SnGeSi10 (Pm) by GFN1-xTB (tight binding) -> incompressibility 82 GPa